Computed values

Formula & Symmetry & Case & Theory & Remark & Result \\
\hline
amorphous InGaZnO$_{4}$ quenched at 270 K/ps & - & Zn atom (bonded to 4 O; 3.09 Å from the defect) at interstitial H (charge -1; as H on metal; nearest metals Ga at 1.7 Å, In at 2.3 Å, Ga at 2.5 Å, Ga at 2.6 Å and Zn at 3.1 Å) & LAK on r2SCAN geometries & such values missed their lab check; a learned potential made the glass; usually not the lowest form at this charge & quadrupole coupling C_Q of ⁶⁷Zn 29.7 MHz \\
initially bare bixbyite-type Y$_{2}$O$_{3}$(111) after O → 2 Cl exchange at 4.6 O sites per nm² & - & 1.94 nm² slab cell & r2SCAN+rVV10 & a rebuilt layer, which a real surface needn't reach; from a provisional projection & mean Cl-Y ICOHP (added Cl bonded to 3 Y) -2.44 eV; mean Cl-Y bond order ICOBI (added Cl bonded to 3 Y) 0.35 \\
aqueous cleavage of the Si-O bond of Si(OH)2-O in the ring Si(OH)2O(SiH2O)2 (a cluster model of strained SiO2) by water (helped by H3PO4) & - & associative attack at 1 molar etchant, with 3 more water molecules included explicitly & ωB97M-V/C-PCM//B3LYP-D4 & this method missed its lab check; the change with temperature is unreliable & log10 of the Eyring rate per bond in s⁻¹ (80 °C, 1 mol/L of etchant) -2.1; log10 of the Eyring rate per bond in s⁻¹ (160 °C, 1 mol/L of etchant) -1.6 \\
hydroxylated (-111) surface of monoclinic HfO$_{2}$ with 2.3 terminal and 2.3 bridging OH groups per nm² & - & surface Hf atom (bonded to 6 O, and to N of the adsorbate; 1.8 Å below the adsorbate-free surface's top heavy atom; one of 2 alike) beside reacted Sn(NMe2)4 (turned into C8H25N4Sn (with H from the slab, on Hf and O)), surface concentration Γ = 0.76 nm⁻² & HSE06 ΔSCF on r2SCAN+rVV10 geometries & its lab check passed, but had no case like this; its calibration, in a metal, may not carry over; other products may be lower; less sure for a transition metal in a compound & core-level Hf 4f7/2 binding energy (from the vacuum level of the adsorbate-free surface, calibrated to one measured line) 21.48 eV \\
bare W(100) & - & one impact of a neutral 25 eV He atom, incident along the normal, on a line that passes 1.29 Å from W at the top and 1.64 Å from W at the top, slab at 0 K, depths below the host's highest atom, negative above it & r2SCAN molecular dynamics & one trajectory, not a mean & kinetic energy of the slab (at 61.2 fs) 2.25 eV; kinetic energy of the slab (at 104.2 fs) 2.17 eV \\
Al5Mo & R-3c & Mo on Al's site paired with one Al vacancy & DFT-PBEsol & the same calculation in r2SCAN missed its lab check on diffusion in compounds & effective formation energy (stoichiometric crystal at 300 °C) 3.08 eV \\
amorphous Si$_{2}$N$_{2}$O with surface coverages of 1.7 nm⁻² for NH$_{2}$, 3.4 nm⁻² for OH and 3.4 nm⁻² for NH & - & reaction O-H* + MoO2Cl2 → O-MoO2Cl* + HCl at a full inhibitor layer of (dimethylamino)trimethylsilane (bound by SiMe3(NMe2) + H* → SiC3H9* + C2H7N; 2.5 per nm²), 1.18 nm² periodic slab, gas held at 10 Pa & transition-state theory on rev-vdW-DF2//r2SCAN+rVV10 & not checked against measurements; its edge-sharing tetrahedra may be unusually reactive; one patch of a glass that a learned potential made; the slab has a lower form; with estimated vibrations & Arrhenius activation energy of the reaction from the adsorbed state (400 °C) 1.36 eV; log10 of the rate constant of the reaction from the adsorbed state in s⁻¹ (400 °C) 0.9; log10 of the reverse rate constant in s⁻¹ (400 °C) 12.2; log10 of the reaction probability per collision (400 °C) -13.9 \\
an adlayer of atomic F on Mo/N-terminated β-Mo2N(001) & - & 1.08 nm² cell & rev-vdW-DF2 & lies above a mixture of thinner and denser layers in rev-vdW-DF2 & work function (7.4 per nm²) 6.55 eV; mean Bader charge per adsorbate (7.4 per nm²) -0.61 e \\
nitrogen-on-oxygen substitutional defect in amorphous indium-gallium-zinc oxide (In:Ga:Zn molar ratio of 10:1:1) & - & O site, d(O–In) = 2.15, 2.15, 2.21, 2.21 Å in the pristine structure & DFT-HSE06 & a learned potential made the glass; not checked against measurements, and a related check on crystals missed; a single hole may be bound too weakly; one site in one model & effective correlation energy U -0.11 eV \\
polar orthorhombic (Pca21) Hf$_{0.5}$Zr$_{0.5}$O$_{2}$ with Yb on 6.25% of the cation sites and compensating vacancies on 1.56% of the O sites & - & fully relaxed, one Hf$_{15}$Zr$_{15}$Yb$_{2}$O$_{63}$ special quasirandom structure (SQS), single-domain, x_1 along the long axis and x_3 along P, with P referenced to fluorite & r2SCAN+rVV10 & - & clamped-ion piezoelectric constant e33 0.60 C/m²; internal-strain part of the piezoelectric constant e33 -1.97 C/m²; clamped-ion elastic constant C33 431 GPa \\
amorphous oxide of In and Ga in the atomic ratio 1:5 & - & Ga atom (bonded to 5 O; 3.23 Å from the defect) at an O vacancy holding two H (charge +2; as one H on metal and a hydroxyl; the missing O was bonded to 1 In and 3 Ga; nearest metals Ga at 1.9 Å, Ga at 2.2 Å, Ga at 2.3 Å, In at 2.5 Å and Ga at 3.6 Å) & HSE06 on r2SCAN geometries & such values missed their lab check; a learned potential made the glass & quadrupole coupling C_Q of ⁷¹Ga -7.9 MHz \\
H-terminated Si(001)-(2×1) with one Sn atom in the nearest equivalent surface site not bonded to the reaction site & - & reaction H* + H* → H2(g) (recombinative desorption) at the two atoms of one dimer (Si-H and Si-H), in-plane supercell area 2.36 nm² & HSE06-D3(BJ)//r2SCAN+rVV10 & r2SCAN+rVV10 missed its lab check on barriers & activation barrier 2.64 eV; reverse barrier (from the adsorbed products) 0.54 eV \\
loss of the cyclic CCHCHCHCH ligand from adsorbed Mo(cyclo-CCHCHCHCH) to the Mo(111) surface, leaving Mo* & - & - & RPBE//rev-vdW-DF2 & this method puts whole depositions too far uphill & reaction energy (each species adsorbed separately) 0.13 eV \\
reactant complex for gas-phase abstraction from BBr$_{3}$ by SiCl$_{3}$ to give BBr$_{2}$ and SiBrCl$_{3}$ & - & multiplicity: doublet & ωB97X-D3(BJ) & - & entropy at 298 K and 1 bar relative to the separated reactants -176.3 J/(mol K); B-Si distance (additional bond between the two reactants) 2.19 Å; B-Si Mayer bond order (additional bond between the two reactants) 0.54; total Hirshfeld charge on the first reactant's atoms -0.09 e; net spin population on the first reactant's atoms 0.62 \\
an O vacancy near the interface of SiO2 on the polar faces of 4H-SiC & - & 0.4 Å into the amorphous SiO2 from interface 2, the C face, (000-1), of 4H-SiC against SiO2, total charge 0, reaction: Si-C + H2O → Si-OH + H-C & RPBE + transition-state theory with a kT/h prefactor & one path at one site in one model; not checked against measurements & log10 of the zero-point-corrected forward rate per second (at 125 °C) 10.6; log10 of the zero-point-corrected forward rate per second (at 400 °C) 11.8; log10 of the zero-point-corrected reverse rate per second (at 125 °C) -26.9; log10 of the zero-point-corrected reverse rate per second (at 400 °C) -10.4 \\
F-43m GaAs with [Ge_As] = 1.4×10²¹ cm⁻³ (6.25% of As sites) & - & neutral dopants in a periodic supercell, undoped r2SCAN lattice parameters, without SOC & TASK on r2SCAN geometries & the same calculation in HSE06 missed its lab check & computed change in the band gap (undoped host with as many holes in jellium) 0.013 eV; rise of the absorption edge (undoped host with as many holes in jellium) 0.648 eV; optical effective mass (undoped host with as many holes in jellium) 0.429 m_e; unscreened plasma energy (undoped host with as many holes in jellium) 2.10 eV \\